Calculated properties

PBEsol gives a germanium dopant on a titanium site in D019 Ti3In (sublattice concentration 1/18) a near-Fermi-level density of states (DOS, window half-width ≈ 0.4 eV) of 1.217 states/eV per atom.

r2SCAN gives a germanium dopant on an indium site (11-fold site) in PdIn2 (space group C2/m) (sublattice concentration 1/24) a near-Fermi-level density of states (DOS, window half-width ≈ 0.4 eV) of 0.356 states/eV per atom.

r2SCAN+SOC gives the (100) surface plane of Ag4Al3 (space group Immm) (slab thickness = 6.1 Å) (remark: doubtful: it includes the strain energy of another functional's geometry) an E_surf of 1.1 J m-2.

TPSS gives Al2AsN (space group Cm) (remark: doubtful) a hole effective mass (harmonic mean over directions) of 0.621 m₀.

r2SCAN+rVV10 predicts that a palladium dopant on a rhodium site (14-fold site) in Sc3RhPt3 (space group R-3) (sublattice concentration 1/4) has a substitutional energy of -0.3 eV.

HSE06 gives a silver dopant on a hafnium site (4-fold site) in Hf3Ge2 (space group P4/mbm) (sublattice concentration 1/18) a near-Fermi-level density of states (DOS, window half-width ≈ 0.4 eV) of 0.402 states/eV per atom.

HISS predicts that a (10-10) film of La3Pt2NiSn3 (about 13 Å thick (on the ordered crystal's own axes)) has a near-Fermi-level density of states (DOS, window half-width ≈ 0.2 eV) of 0.378 states/eV per atom.

PBEsol gives TiNb2Ge (space group Cmcm) a near-Fermi-level density of states (DOS, window half-width ≈ 0.4 eV) of 0.818 states/eV per atom, a maximum phonon frequency at Γ (simulation cell) of 264.3 cm-1 and a mixing energy relative to Ti3Ge and Nb3Ge in the Cmcm structure of 47.69 meV per atom.

HSE06 gives a silicon dopant on a bismuth site in SrZnBiF (space group P4/nmm) (sublattice concentration 1/8) a calculated largest Eg near the Fermi energy of 0.407 eV and a calculated electronic gap between occupied and empty levels of 0.000 eV.

PBEsol predicts that Nb3Si2 (space group P4/mbm) has a near-Fermi-level density of states (DOS, window half-width ≈ 0.4 eV) of 0.592 states/eV per atom.

HSE06 predicts that Ti4Zn2Al3Ga3 (space group Cm) has a near-Fermi-level density of states (DOS, window half-width ≈ 0.4 eV) of 0.320 states/eV per atom and a mixing energy relative to Ti2ZnAl3 and Ti2ZnGa3 in the Cmmm structure of -6.430 meV per atom.

HSE06 predicts that the (101) surface plane of rutile VO2 (slab thickness = 7.2 Å) (remark: doubtful: it includes the strain energy of another functional's geometry) has an E_surf of 0.9 J m-2.

rVV10 predicts that a neutral nitrogen interstitial in Ta2Ge (space group I4/mcm) (Ta-rich environment, 24 atoms per supercell) has an energy of formation of -0.4 eV.

HSE06 predicts that the (0001) surface plane of AmCl3 (space group P63/m) (slab thickness = 4.1 Å) has an IP of 8.0 eV.

r2SCAN+D3(BJ)-ATM predicts that a neutral selenium vacancy defect in C3Se2Cl4 (space group P21/m) (supercell size: 36 atoms) has a calculated largest Eg near the Fermi energy of 1.238 eV and a calculated electronic gap between occupied and empty levels of 1.238 eV.

WC gives the (11-20) surface plane of SrCaNi3 (space group P3m1) (slab thickness = 6.0 Å) a net magnetic moment μ of 0.2 μB/atom.